Computed values

compound & symmetry & case & method & formation energy from the elements [eV per atom] \\
\hline
MoWB4 & R-3m & 2 + 2 superlattice & DFT-PBEsol & -0.44 \\